Computed values

Q: What does GGA-PBEsol give for a (110)-cut slab of CuFe2Zr3 (about 9 Å thick, with Zn for the outermost Cu)?
A: The vacuum work function is 4.11 eV.

Task: estimate the r2SCAN+D3(BJ) result for Br2I4Rb2Tc(110) surface (space group C2/m) (12.3 Å film).
Answer: vacuum work function 5.39 eV

Task: estimate the GGA-PBEsol result for a (100) film of RhPt2Zn (about 8 Å thick ({110} on the underlying tetragonal axes)).
Answer: vacuum work function 5.19 eV

Q: What does r2SCAN+SOC give for the (110) surface of CaLa4Zn5 (space group P4/mmm) (10.4 Å film)?
A: The vacuum work function is 2.94 eV.